Calculated properties

Cs$_5$CuSb$_2$ in R-3m, no. 166
functional: r2SCAN+rVV10
calculated smallest direct gap: 1.513 eV

β-Pu$_2$O$_3$, (10-11) facet, 8.5 Å film
functional: vdW-DF2
remark: doubtful: it includes the strain energy of another functional's geometry
surface energy: 0.87 J/m2